{"compound": "amorphous In-Zn oxide (In:Zn = 2:1)", "system": "O atom (bonded to 2 In and 2 Zn; 3.45 Å from the defect) at an O vacancy (charge +2; the missing O was bonded to 1 In and 3 Zn; nearest metals Zn at 1.9 Å, Zn at 2.3 Å, Zn at 2.4 Å, In at 2.5 Å and In at 3.3 Å)", "method": "LAK on r²SCAN geometries", "remark": "such values missed their lab check; a learned potential made the glass", "quadrupole coupling C_Q of ¹⁷O [MHz]": 2.00}
{"compound": "a regular O atom near the interface of SiO2 on Si(110)", "system": "0.7 Å into the amorphous SiO2 from interface 1, total charge +1, reaction: H in a bond of the channel → H on the interface's O", "method": "r²SCAN", "remark": "one path at one site in one model; the reactants have a lower arrangement; not checked against measurements", "forward barrier [eV]": 1.35, "reaction energy (final less initial state) [eV]": 0.02}